DFT results

When the ligand transfer F* + SiBr4 → Br* + SiFBr3, which hands Br to a top Hf atom (originally bonded to 5 F and 3 O) on fluorinated monoclinic HfO2(-111), with 18.3 F per nm² (1.31 nm² cell) is calculated with ωB97M-V//r2SCAN+rVV10 (remark: r2SCAN+rVV10 missed its lab check on barriers; a higher saddle may lie on the way; a lower path may exist; the product has a lower form; the starting site has a lower form; the surface is metastable, as it has a lower form), the overall activation energy with desorption included, taken as the largest climb from any state to a later one is 1.60 eV.